crystal, space group, functional, volume per atom [Å^3/atom]
CoNi3, P4/mmm, DFT-HSE06, 11